Relaxed structures from a DFT study of Mg substituting for Cu at the (112)[1-10] symmetric tilt grain boundary in θ-CuAl2

They can include metastable forms and reference structures, such as a clean host or a free molecule. Learned potentials proposed many of the starting structures, and made any amorphous part.

A periodic cell (Al92Cu45Mg), relaxed in r2SCAN with the first 26 atoms held:
138
Lattice="8.4873 4.8752 0 0 9.7504 0 0 0 24.1337" pbc="T T T"
Cu 2.206 10.492 0.028
Al 5.259 6.214 0.235
Cu 5.397 8.657 0.212
Al 5.373 11.349 0.301
Al 1.018 3.475 0.866
Al 1.043 8.431 1.056
Cu 7.33 7.245 1.544
Cu 3.241 7.186 1.645
Cu 7.439 12.091 1.563
Cu 3.236 2.311 1.651
Al 3.938 4.649 1.85
Al 6.684 4.675 1.794
Al 3.839 9.618 1.832
Al 6.823 9.653 1.849
Cu 1.075 7.252 22.241
Cu 5.279 7.357 22.188
Al 4.603 9.841 22.171
Cu 5.276 12.266 22.185
Cu 1.073 2.346 22.286
Al 7.438 8.477 22.813
Al 7.352 13.242 23.09
Al 3.236 3.047 23.456
Al 3.141 7.976 23.458
Al 8.261 5.855 23.911
Al 8.46 10.733 23.936
Cu 2.489 5.522 24.067
Al 1.085 1.107 2.401
Al 1.129 5.881 2.39
Al 5.321 7.297 3.083
Al 5.345 12.129 3.069
Cu 7.451 6.044 3.733
Al 2.42 3.538 3.819
Cu 3.228 6.007 3.807
Al 2.434 8.408 3.815
Al 8.252 8.431 3.778
Cu 3.22 10.9 3.825
Cu 7.489 10.931 3.793
Al 8.254 13.329 3.762
Al 5.349 4.734 4.447
Al 5.352 9.616 4.459
Al 1.093 1.23 5.206
Al 1.112 6.099 5.214
Cu 7.471 4.844 5.827
Al 6.712 7.286 5.845
Al 4.003 2.387 5.888
Cu 3.222 4.813 5.896
Al 3.995 7.254 5.874
Cu 3.231 9.702 5.881
Cu 7.469 9.725 5.861
Al 6.7 12.162 5.861
Al 1.103 3.573 6.521
Al 1.093 8.446 6.5
Al 5.351 4.897 7.252
Al 5.35 9.818 7.299
Al 8.303 6.143 7.874
Cu 3.2 8.483 7.933
Cu 7.483 8.529 7.935
Cu 7.485 13.383 7.93
Cu 3.232 3.621 7.992
Al 2.425 6.079 7.961
Al 2.458 10.968 7.958
Al 8.253 11.012 7.954
Al 5.345 7.271 8.536
Al 5.364 12.144 8.685
Al 1.107 3.747 9.317
Al 1.085 8.68 9.304
Al 6.7 5.045 9.715
Al 3.894 9.682 9.934
Al 6.738 9.841 9.872
Al 3.872 4.859 10.031
Cu 3.24 2.377 10.124
Cu 3.175 7.295 10.089
Cu 7.473 7.372 10.134
Cu 7.38 12.287 10.256
Al 1.065 6.178 10.825
Al 1.167 1.377 10.998
Al 5.345 6.856 11.26
Al 5.161 11.321 11.489
Al 0.089 3.881 11.843
Al 0.172 8.821 11.85
Mg 5.872 4.159 12.034
Cu 6.143 9.078 12.146
Cu 3.22 5.954 12.281
Al 3.188 8.427 12.28
Al 3.101 3.276 12.388
Al 7.455 11.176 12.956
Al 7.481 6.251 13.073
Cu 1.127 7.425 13.611
Cu 1.069 2.546 13.654
Cu 5.213 7.322 13.684
Al 1.571 5.016 13.847
Cu 5.209 12.284 13.797
Al 1.797 9.957 13.875
Al 4.535 9.915 13.967
Al 4.332 5.003 14.205
Al 7.338 8.721 14.47
Al 7.387 13.553 14.513
Al 3.112 2.474 15.212
Al 3.139 7.345 15.18
Cu 1.025 8.585 15.826
Al 0.242 1.306 15.851
Cu 0.979 3.72 15.86
Al 0.223 6.206 15.858
Al 6.075 6.196 15.918
Cu 5.252 8.573 15.895
Al 6.054 11.055 15.924
Cu 5.278 3.691 15.966
Al 3.107 5.012 16.613
Al 3.136 9.863 16.555
Al 7.363 8.521 17.3
Al 7.399 13.394 17.319
Al 1.772 2.468 17.941
Cu 1 4.907 17.943
Al 1.772 7.349 17.946
Cu 1.016 9.781 17.929
Cu 5.254 4.925 18.003
Al 4.487 7.362 17.986
Cu 5.252 9.801 17.989
Al 4.472 12.232 18.005
Al 7.384 6.18 18.603
Al 7.378 11.05 18.61
Al 3.134 4.845 19.403
Al 3.129 9.72 19.37
Cu 1.004 1.231 20.022
Al 0.201 3.607 20.003
Cu 1.004 6.107 20.02
Al 0.22 8.494 20.011
Al 6.045 3.674 20.069
Cu 5.262 6.144 20.068
Al 6.029 8.557 20.072
Cu 5.26 11.004 20.08
Al 3.127 2.493 20.698
Al 3.131 7.384 20.692
Al 7.384 5.939 21.386
Al 7.395 10.925 21.407
Al 1.72 4.744 21.919
Al 1.755 9.655 21.928
Al 4.543 4.927 22.088

A periodic cell (Al92Cu45Mg), relaxed in r2SCAN with the first 26 atoms held:
138
Lattice="8.4873 4.8752 0 0 9.7504 0 0 0 24.1337" pbc="T T T"
Cu 2.206 10.492 0.028
Al 5.259 6.214 0.235
Cu 5.397 8.657 0.212
Al 5.373 11.349 0.301
Al 1.018 3.475 0.866
Al 1.043 8.431 1.056
Cu 7.33 7.245 1.544
Cu 3.241 7.186 1.645
Cu 7.439 12.091 1.563
Cu 3.236 2.311 1.651
Al 3.938 4.649 1.85
Al 6.684 4.675 1.794
Al 3.839 9.618 1.832
Al 6.823 9.653 1.849
Cu 1.075 7.252 22.241
Cu 5.279 7.357 22.188
Al 4.603 9.841 22.171
Cu 5.276 12.266 22.185
Cu 1.073 2.346 22.286
Al 7.438 8.477 22.813
Al 7.352 13.242 23.09
Al 3.236 3.047 23.456
Al 3.141 7.976 23.458
Al 8.261 5.855 23.911
Al 8.46 10.733 23.936
Cu 2.489 5.522 24.067
Al 1.086 1.107 2.402
Al 1.13 5.877 2.387
Al 5.323 7.296 3.078
Al 5.345 12.129 3.071
Cu 7.451 6.043 3.736
Al 2.418 3.537 3.812
Cu 3.23 6.01 3.807
Al 2.437 8.409 3.82
Al 8.252 8.429 3.775
Cu 3.22 10.896 3.826
Cu 7.492 10.934 3.788
Al 8.256 13.331 3.761
Al 5.351 4.737 4.452
Al 5.351 9.612 4.45
Al 1.094 1.223 5.206
Al 1.116 6.101 5.208
Cu 7.471 4.853 5.834
Al 6.703 7.278 5.85
Cu 7.468 9.712 5.848
Al 6.698 12.17 5.845
Al 3.998 2.382 5.875
Cu 3.233 4.815 5.886
Al 4.001 7.26 5.887
Cu 3.228 9.693 5.892
Al 1.095 3.565 6.491
Al 1.106 8.447 6.504
Al 5.354 4.942 7.286
Al 5.345 9.775 7.27
Al 8.311 11.028 7.849
Al 8.254 6.13 7.938
Cu 7.473 8.492 7.927
Cu 7.477 13.405 7.923
Cu 3.212 3.61 7.956
Al 2.487 6.085 7.955
Cu 3.238 8.489 7.984
Al 2.442 10.948 7.957
Al 5.35 12.149 8.553
Al 5.363 7.252 8.692
Al 1.079 3.627 9.262
Al 1.101 8.732 9.273
Al 6.724 9.94 9.706
Al 6.73 4.951 9.86
Al 3.836 4.758 10.026
Al 3.885 9.728 10.033
Cu 3.195 2.362 10.091
Cu 3.236 7.283 10.139
Cu 7.426 12.289 10.188
Cu 7.398 7.396 10.257
Al 1.041 6.135 10.458
Al 1.123 1.361 10.985
Al 5.266 11.67 11.322
Al 5.262 6.4 11.475
Al 0.253 3.98 11.836
Al 0.29 8.716 11.824
Mg 5.966 8.979 12.012
Cu 6.363 4.099 12.147
Cu 2.907 5.835 12.167
Al 3.087 3.221 12.373
Al 3.17 8.31 12.384
Al 7.54 11.197 12.918
Al 7.46 6.244 13.048
Cu 1.044 2.549 13.673
Cu 1.172 7.368 13.681
Cu 5.256 12.246 13.698
Cu 5.235 7.402 13.792
Al 4.607 4.976 13.88
Al 1.693 9.945 13.858
Al 1.764 4.974 14.054
Al 4.356 9.973 14.059
Al 7.402 8.742 14.517
Al 7.397 13.542 14.486
Al 3.139 2.503 15.163
Al 3.157 7.327 15.254
Cu 1.012 8.591 15.846
Al 0.205 1.299 15.869
Cu 0.99 3.672 15.914
Cu 5.266 3.705 15.895
Al 0.225 6.2 15.891
Al 6.026 6.187 15.906
Cu 5.263 8.615 15.92
Al 6.064 11.074 15.903
Al 3.143 4.981 16.57
Al 3.121 9.891 16.577
Al 7.367 8.524 17.33
Al 7.378 13.396 17.302
Cu 1.004 9.779 17.938
Al 1.79 2.457 17.969
Cu 1.02 4.906 17.96
Cu 5.254 4.922 17.977
Al 1.774 7.347 17.955
Al 4.487 7.37 17.988
Cu 5.255 9.814 18
Al 4.49 12.24 17.978
Al 7.377 6.176 18.603
Al 7.385 11.054 18.613
Al 3.138 4.843 19.392
Al 3.13 9.726 19.38
Cu 1 1.227 20.028
Al 0.202 3.606 20.011
Cu 1.003 6.109 20.028
Al 0.213 8.492 20.015
Al 6.037 3.677 20.058
Cu 5.257 6.143 20.06
Al 6.031 8.56 20.078
Cu 5.261 11.01 20.081
Al 3.127 2.494 20.699
Al 3.131 7.384 20.691
Al 7.378 5.936 21.385
Al 7.392 10.927 21.41
Al 1.725 4.745 21.919
Al 1.751 9.653 21.933
Al 4.544 4.925 22.084

A periodic cell (Al92Cu45Mg), relaxed in r2SCAN with the first 26 atoms held:
138
Lattice="8.4873 4.8752 0 0 9.7504 0 0 0 24.1337" pbc="T T T"
Cu 2.206 10.492 0.028
Al 5.259 6.214 0.235
Cu 5.397 8.657 0.212
Al 5.373 11.349 0.301
Al 1.018 3.475 0.866
Al 1.043 8.431 1.056
Cu 7.33 7.245 1.544
Cu 3.241 7.186 1.645
Cu 7.439 12.091 1.563
Cu 3.236 2.311 1.651
Al 3.938 4.649 1.85
Al 6.684 4.675 1.794
Al 3.839 9.618 1.832
Al 6.823 9.653 1.849
Cu 1.075 7.252 22.241
Cu 5.279 7.357 22.188
Al 4.603 9.841 22.171
Cu 5.276 12.266 22.185
Cu 1.073 2.346 22.286
Al 7.438 8.477 22.813
Al 7.352 13.242 23.09
Al 3.236 3.047 23.456
Al 3.141 7.976 23.458
Al 8.261 5.855 23.911
Al 8.46 10.733 23.936
Cu 2.489 5.522 24.067
Al 1.08 1.106 2.397
Al 1.127 5.874 2.384
Al 5.32 7.296 3.076
Al 5.346 12.13 3.065
Cu 7.445 6.043 3.733
Al 2.414 3.539 3.809
Cu 3.223 6.009 3.801
Al 2.432 8.41 3.81
Al 8.25 8.427 3.772
Cu 3.216 10.902 3.817
Cu 7.49 10.933 3.79
Al 8.253 13.332 3.761
Al 5.343 4.739 4.447
Al 5.35 9.615 4.443
Al 1.087 1.228 5.196
Al 1.112 6.1 5.203
Cu 7.461 4.849 5.83
Cu 7.464 9.703 5.846
Al 6.677 12.181 5.835
Al 3.998 2.388 5.872
Cu 3.226 4.809 5.88
Al 4.008 7.258 5.856
Al 6.702 7.279 5.851
Cu 3.232 9.701 5.866
Al 1.1 3.561 6.499
Al 1.09 8.452 6.483
Al 5.354 4.918 7.287
Al 5.362 9.782 7.274
Al 8.228 11.023 7.812
Al 2.467 6.079 7.911
Al 8.263 6.134 7.897
Cu 3.216 8.485 7.914
Cu 7.482 8.497 7.943
Al 2.45 10.977 7.923
Cu 7.473 13.416 7.937
Cu 3.236 3.614 7.971
Al 5.377 7.254 8.612
Al 5.362 12.12 8.619
Al 1.117 3.53 9.277
Al 1.112 8.834 9.257
Al 3.995 9.753 9.847
Al 6.834 5.005 9.918
Al 6.783 9.856 9.853
Al 4.033 4.796 9.967
Cu 3.244 2.378 10.128
Cu 3.209 7.327 10.065
Al 0.945 6.132 10.171
Cu 7.363 12.304 10.202
Cu 7.471 7.403 10.268
Al 1.194 1.359 11.116
Al 5.341 6.707 11.361
Al 5.271 11.489 11.435
Al 0.379 8.61 11.821
Al 0.287 4.039 11.857
Cu 6.394 4.058 12.133
Cu 6.26 9.079 12.122
Mg 2.745 6.05 12.163
Al 3.386 8.642 12.206
Al 3.158 3.196 12.427
Al 7.479 6.216 13.005
Al 7.505 11.163 13.026
Cu 1.071 2.512 13.675
Cu 5.246 7.428 13.7
Cu 1.12 7.359 13.771
Cu 5.277 12.313 13.755
Al 4.683 4.999 13.873
Al 1.844 9.93 13.893
Al 4.63 9.982 13.968
Al 1.784 4.907 14.186
Al 7.392 8.68 14.487
Al 7.417 13.576 14.5
Al 3.164 2.479 15.206
Al 3.189 7.319 15.177
Al 0.229 1.27 15.866
Cu 5.282 3.74 15.923
Al 0.205 6.195 15.937
Al 6.046 6.209 15.907
Cu 1.046 8.591 15.861
Cu 5.272 8.603 15.905
Al 6.061 11.097 15.942
Cu 0.969 3.63 15.955
Al 3.156 4.991 16.608
Al 3.151 9.871 16.555
Al 7.357 8.517 17.333
Al 7.393 13.405 17.318
Cu 1.024 9.769 17.948
Al 1.8 2.444 17.984
Cu 1.018 4.897 17.977
Cu 5.266 4.927 18
Al 1.79 7.338 17.967
Al 4.496 7.37 17.979
Cu 5.257 9.809 17.998
Al 4.494 12.246 17.988
Al 7.389 6.174 18.612
Al 7.389 11.05 18.618
Al 3.142 4.844 19.407
Al 3.138 9.722 19.38
Cu 1.005 1.223 20.032
Al 0.203 3.599 20.02
Cu 1.005 6.107 20.036
Al 0.22 8.489 20.021
Al 6.047 3.676 20.069
Cu 5.263 6.146 20.065
Al 6.033 8.56 20.08
Cu 5.266 11.007 20.081
Al 3.13 2.491 20.703
Al 3.134 7.385 20.697
Al 7.381 5.937 21.39
Al 7.394 10.925 21.414
Al 1.725 4.743 21.924
Al 1.759 9.653 21.933
Al 4.542 4.926 22.086

A periodic cell (Al92Cu45Mg), relaxed in r2SCAN with the first 26 atoms held:
138
Lattice="8.4873 4.8752 0 0 9.7504 0 0 0 24.1337" pbc="T T T"
Cu 2.206 10.492 0.028
Al 5.259 6.214 0.235
Cu 5.397 8.657 0.212
Al 5.373 11.349 0.301
Al 1.018 3.475 0.866
Al 1.043 8.431 1.056
Cu 7.33 7.245 1.544
Cu 3.241 7.186 1.645
Cu 7.439 12.091 1.563
Cu 3.236 2.311 1.651
Al 3.938 4.649 1.85
Al 6.684 4.675 1.794
Al 3.839 9.618 1.832
Al 6.823 9.653 1.849
Cu 1.075 7.252 22.241
Cu 5.279 7.357 22.188
Al 4.603 9.841 22.171
Cu 5.276 12.266 22.185
Cu 1.073 2.346 22.286
Al 7.438 8.477 22.813
Al 7.352 13.242 23.09
Al 3.236 3.047 23.456
Al 3.141 7.976 23.458
Al 8.261 5.855 23.911
Al 8.46 10.733 23.936
Cu 2.489 5.522 24.067
Al 1.082 1.107 2.398
Al 1.127 5.877 2.387
Al 5.32 7.29 3.079
Al 5.345 12.109 3.07
Cu 7.448 6.032 3.728
Al 2.409 3.525 3.809
Cu 3.224 6.002 3.809
Al 2.432 8.399 3.821
Al 8.245 8.413 3.778
Cu 3.209 10.882 3.827
Cu 7.489 10.906 3.796
Al 8.253 13.307 3.755
Al 5.338 4.718 4.416
Al 5.346 9.602 4.464
Al 1.085 1.196 5.205
Al 1.103 6.074 5.209
Cu 7.454 4.807 5.803
Al 6.683 12.125 5.835
Al 3.994 2.359 5.874
Cu 3.207 4.787 5.881
Al 3.993 7.242 5.885
Al 6.701 7.256 5.851
Cu 3.23 9.676 5.894
Cu 7.461 9.671 5.866
Al 1.081 3.534 6.51
Al 1.094 8.42 6.51
Al 5.333 4.858 7.193
Al 5.358 9.727 7.312
Al 8.238 6.052 7.837
Al 2.44 6.069 7.942
Al 8.26 10.978 7.868
Cu 7.468 13.345 7.902
Cu 3.224 3.579 7.963
Cu 3.192 8.485 7.981
Cu 7.47 8.45 7.995
Al 2.445 10.944 7.958
Al 5.279 7.174 8.575
Al 5.355 12.077 8.595
Al 1.151 3.669 9.29
Al 1.058 8.857 9.309
Al 6.399 4.816 9.713
Al 6.789 9.92 9.868
Al 3.959 9.7 10.023
Cu 3.264 2.349 10.111
Al 3.697 4.797 10.069
Cu 3.203 7.313 10.118
Cu 7.406 12.332 10.225
Mg 7.498 7.221 10.333
Al 1.014 6.211 10.436
Al 1.44 1.367 11.345
Al 5.29 11.595 11.412
Al 5.189 6.531 11.493
Al 0.311 4.106 11.923
Al 0.247 8.805 11.859
Cu 6.199 9.057 12.05
Cu 6.321 4.207 12.11
Cu 2.839 5.91 12.173
Al 3.222 8.384 12.344
Al 3.184 3.317 12.398
Al 7.503 11.222 12.954
Al 7.459 6.248 13.188
Cu 1.112 2.565 13.679
Cu 1.176 7.418 13.67
Cu 5.27 12.374 13.726
Cu 5.3 7.506 13.761
Al 4.621 5.097 13.894
Al 1.872 9.967 13.938
Al 4.629 10 13.877
Al 1.797 5.024 14.092
Al 7.409 8.814 14.474
Al 7.429 13.561 14.484
Al 3.188 2.533 15.188
Al 3.199 7.391 15.209
Cu 1.05 8.617 15.849
Al 0.247 1.321 15.867
Cu 1.009 3.702 15.91
Cu 5.289 3.782 15.902
Al 0.228 6.237 15.892
Al 6.063 6.261 15.91
Cu 5.284 8.678 15.911
Al 6.063 11.135 15.904
Al 3.163 5.048 16.574
Al 3.159 9.924 16.562
Al 7.385 8.558 17.309
Al 7.4 13.431 17.301
Cu 1.028 9.803 17.939
Al 1.807 2.483 17.967
Cu 1.031 4.934 17.955
Cu 5.272 4.961 17.983
Al 1.794 7.37 17.957
Al 4.506 7.409 17.979
Cu 5.276 9.85 17.998
Al 4.505 12.28 17.975
Al 7.395 6.211 18.602
Al 7.399 11.085 18.613
Al 3.149 4.859 19.393
Al 3.143 9.742 19.378
Cu 1.01 1.244 20.027
Al 0.207 3.623 20.002
Cu 1.013 6.123 20.028
Al 0.222 8.507 20.01
Al 6.048 3.693 20.063
Cu 5.268 6.163 20.058
Al 6.038 8.58 20.08
Cu 5.267 11.028 20.079
Al 3.131 2.51 20.7
Al 3.137 7.399 20.692
Al 7.386 5.938 21.384
Al 7.399 10.925 21.409
Al 1.726 4.749 21.919
Al 1.758 9.658 21.929
Al 4.54 4.929 22.079

A periodic cell (Al92Cu45Mg), relaxed in r2SCAN with the first 26 atoms held:
138
Lattice="8.4873 4.8752 0 0 9.7504 0 0 0 24.1337" pbc="T T T"
Cu 2.206 10.492 0.028
Al 5.259 6.214 0.235
Cu 5.397 8.657 0.212
Al 5.373 11.349 0.301
Al 1.018 3.475 0.866
Al 1.043 8.431 1.056
Cu 7.33 7.245 1.544
Cu 3.241 7.186 1.645
Cu 7.439 12.091 1.563
Cu 3.236 2.311 1.651
Al 3.938 4.649 1.85
Al 6.684 4.675 1.794
Al 3.839 9.618 1.832
Al 6.823 9.653 1.849
Cu 1.075 7.252 22.241
Cu 5.279 7.357 22.188
Al 4.603 9.841 22.171
Cu 5.276 12.266 22.185
Cu 1.073 2.346 22.286
Al 7.438 8.477 22.813
Al 7.352 13.242 23.09
Al 3.236 3.047 23.456
Al 3.141 7.976 23.458
Al 8.261 5.855 23.911
Al 8.46 10.733 23.936
Cu 2.489 5.522 24.067
Al 1.081 1.108 2.402
Al 1.125 5.878 2.39
Al 5.318 7.298 3.082
Al 5.342 12.129 3.072
Cu 7.444 6.045 3.735
Al 2.411 3.538 3.816
Cu 3.221 6.008 3.809
Al 2.428 8.409 3.816
Al 8.245 8.43 3.783
Cu 3.211 10.899 3.825
Cu 7.483 10.931 3.792
Al 8.248 13.33 3.764
Al 5.339 4.737 4.449
Al 5.34 9.617 4.454
Al 1.082 1.231 5.205
Al 1.103 6.098 5.214
Cu 7.458 4.852 5.828
Al 6.685 12.171 5.849
Al 3.985 2.384 5.888
Cu 3.21 4.813 5.894
Al 3.985 7.253 5.883
Al 6.696 7.286 5.854
Cu 3.213 9.696 5.884
Cu 7.454 9.722 5.858
Al 1.08 3.573 6.521
Al 1.081 8.446 6.502
Al 5.335 4.917 7.268
Al 5.334 9.783 7.287
Al 8.246 6.148 7.913
Cu 7.461 8.526 7.941
Al 2.421 10.963 7.945
Al 8.255 11.032 7.907
Cu 7.458 13.408 7.923
Cu 3.201 3.628 7.982
Al 2.432 6.075 7.977
Cu 3.202 8.478 7.952
Al 5.337 7.246 8.607
Al 5.332 12.134 8.586
Al 1.061 3.722 9.322
Al 1.082 8.744 9.277
Al 6.678 5 9.804
Al 6.757 9.901 9.841
Al 3.95 9.713 9.921
Cu 3.182 2.361 10.077
Al 3.866 4.791 10.07
Cu 3.184 7.286 10.103
Cu 7.38 7.411 10.198
Cu 7.362 12.312 10.2
Al 1.007 6.185 10.645
Al 1.101 1.464 10.992
Al 5.316 6.634 11.395
Al 5.184 11.573 11.353
Al 0.124 8.928 11.755
Al 0.068 3.98 11.893
Cu 6.192 4.161 12.044
Cu 6.004 9.062 11.984
Cu 3.046 5.931 12.226
Al 3.385 8.471 12.24
Al 3.104 3.254 12.336
Al 7.292 11.141 12.87
Al 7.415 6.241 13.11
Mg 1.214 7.299 13.522
Cu 1.031 2.537 13.628
Cu 5.238 7.455 13.745
Cu 5.22 12.337 13.702
Al 1.842 9.995 13.8
Al 4.653 5.033 13.891
Al 4.604 9.987 13.947
Al 1.863 4.831 14.066
Al 7.39 8.774 14.478
Al 7.359 13.55 14.458
Al 3.15 2.474 15.149
Al 3.268 7.314 15.384
Al 0.249 1.25 15.825
Cu 1.06 8.559 15.773
Cu 0.992 3.627 15.923
Cu 5.275 3.722 15.904
Al 0.26 6.136 15.92
Al 6.065 6.213 15.905
Cu 5.306 8.645 15.913
Al 6.092 11.106 15.917
Al 3.147 9.893 16.542
Al 3.15 4.94 16.6
Al 7.383 8.518 17.328
Al 7.41 13.388 17.278
Al 1.789 7.335 17.949
Cu 1.022 9.755 17.912
Al 1.8 2.432 17.969
Cu 1.034 4.883 17.972
Cu 5.274 4.92 17.983
Al 4.51 7.381 17.994
Cu 5.272 9.823 17.999
Al 4.493 12.245 17.983
Al 7.396 6.164 18.597
Al 7.405 11.053 18.611
Al 3.153 4.835 19.406
Al 3.14 9.725 19.365
Cu 1.008 1.212 20.019
Al 0.212 3.594 20.013
Cu 1.017 6.105 20.03
Al 0.226 8.486 20.004
Al 6.051 3.676 20.062
Cu 5.268 6.144 20.056
Al 6.043 8.563 20.08
Cu 5.275 11.01 20.081
Al 3.13 2.485 20.701
Al 3.138 7.387 20.691
Al 7.387 5.936 21.383
Al 7.402 10.925 21.408
Al 1.728 4.742 21.922
Al 1.757 9.653 21.929
Al 4.548 4.926 22.082

A periodic cell (Al92Cu45Mg), relaxed in r2SCAN with the first 26 atoms held:
138
Lattice="8.4873 4.8752 0 0 9.7504 0 0 0 24.1337" pbc="T T T"
Cu 2.206 10.492 0.028
Al 5.259 6.214 0.235
Cu 5.397 8.657 0.212
Al 5.373 11.349 0.301
Al 1.018 3.475 0.866
Al 1.043 8.431 1.056
Cu 7.33 7.245 1.544
Cu 3.241 7.186 1.645
Cu 7.439 12.091 1.563
Cu 3.236 2.311 1.651
Al 3.938 4.649 1.85
Al 6.684 4.675 1.794
Al 3.839 9.618 1.832
Al 6.823 9.653 1.849
Cu 1.075 7.252 22.241
Cu 5.279 7.357 22.188
Al 4.603 9.841 22.171
Cu 5.276 12.266 22.185
Cu 1.073 2.346 22.286
Al 7.438 8.477 22.813
Al 7.352 13.242 23.09
Al 3.236 3.047 23.456
Al 3.141 7.976 23.458
Al 8.261 5.855 23.911
Al 8.46 10.733 23.936
Cu 2.489 5.522 24.067
Al 1.084 1.107 2.401
Al 1.125 5.881 2.389
Al 5.32 7.277 3.081
Al 5.343 12.128 3.071
Cu 7.449 6.022 3.737
Al 2.415 3.533 3.821
Cu 3.218 5.996 3.811
Al 2.428 8.399 3.815
Al 8.249 8.411 3.77
Cu 3.216 10.894 3.828
Cu 7.484 10.923 3.785
Al 8.25 13.316 3.765
Al 5.338 9.598 4.429
Al 5.342 4.729 4.462
Al 1.083 1.208 5.204
Al 1.103 6.078 5.217
Cu 7.465 4.812 5.842
Al 6.692 7.246 5.831
Cu 7.454 9.682 5.828
Al 3.988 2.379 5.886
Cu 3.225 4.808 5.905
Al 3.986 7.238 5.886
Cu 3.205 9.678 5.882
Al 6.696 12.143 5.858
Al 1.102 3.555 6.519
Al 1.078 8.415 6.522
Al 5.327 9.72 7.22
Al 5.36 4.88 7.299
Al 8.273 6.105 7.883
Cu 7.485 8.466 7.902
Al 8.247 10.932 7.856
Al 2.428 10.976 7.947
Cu 3.199 3.643 8.006
Al 2.432 6.077 8
Cu 3.202 8.461 7.957
Cu 7.465 13.359 7.977
Al 5.258 12.057 8.532
Al 5.352 7.221 8.595
Al 1.079 3.849 9.346
Al 1.139 8.755 9.316
Al 6.488 9.694 9.73
Al 6.772 5.056 9.874
Al 3.776 9.733 9.987
Cu 3.211 2.423 10.122
Al 3.952 4.834 10.103
Cu 3.256 7.279 10.123
Cu 7.487 7.403 10.155
Mg 7.417 12.175 10.261
Al 1.168 1.498 11.091
Al 1.251 6.205 11.082
Al 5.414 6.78 11.372
Al 5.12 11.453 11.495
Al 0.031 3.978 11.859
Al 0.309 8.897 11.894
Cu 6.327 4.112 12.097
Cu 6.09 9.172 12.098
Al 3.259 8.485 12.301
Al 3.152 3.362 12.38
Cu 3.275 6.049 12.394
Al 7.46 6.23 13.137
Al 7.458 11.163 13.105
Cu 1.073 2.588 13.626
Cu 1.191 7.419 13.618
Cu 5.248 7.457 13.721
Cu 5.262 12.342 13.759
Al 1.709 5.02 13.919
Al 4.744 5.011 13.946
Al 1.842 10.004 13.898
Al 4.561 10 13.975
Al 7.374 8.73 14.481
Al 7.409 13.579 14.506
Al 3.154 2.532 15.17
Al 3.186 7.349 15.181
Al 0.254 1.333 15.849
Cu 1.054 8.612 15.818
Cu 1.018 3.732 15.867
Cu 5.281 3.749 15.946
Al 0.261 6.225 15.858
Al 6.073 6.245 15.936
Cu 5.272 8.636 15.906
Al 6.088 11.114 15.926
Al 3.154 5.035 16.559
Al 3.151 9.915 16.55
Al 7.389 8.551 17.301
Al 7.411 13.418 17.305
Al 1.794 2.484 17.944
Cu 1.027 4.928 17.942
Al 1.789 7.365 17.941
Cu 1.026 9.801 17.923
Cu 5.273 4.95 18.001
Al 4.496 7.391 17.985
Cu 5.269 9.83 17.993
Al 4.493 12.264 17.992
Al 7.397 6.205 18.602
Al 7.397 11.074 18.61
Al 3.145 4.86 19.387
Al 3.139 9.734 19.372
Cu 1.015 1.241 20.02
Al 0.212 3.619 19.997
Cu 1.013 6.12 20.02
Al 0.226 8.506 20.003
Al 6.052 3.687 20.071
Cu 5.269 6.158 20.065
Al 6.04 8.57 20.076
Cu 5.269 11.018 20.078
Al 3.133 2.506 20.696
Al 3.135 7.397 20.692
Al 7.392 5.939 21.382
Al 7.401 10.925 21.407
Al 1.728 4.749 21.915
Al 1.759 9.658 21.927
Al 4.543 4.928 22.083
